Q: What does DFT-r2SCAN give for the Σ5 (310) symmetric tilt grain boundary about [001] in f.c.c. Cu (laterally clamped tension normal to the boundary at 0 K, bicrystal with 40 sites, least width 3.6 Å, boundary spacing 12 Å, 450 eV energy cutoff, clean bicrystal length as gauge length, tension counted positive) (remark: not fully relaxed)?
A: The axial stress at an applied strain of 21% is 11.5 GPa and the axial stress at an applied strain of 24% is 10.8 GPa.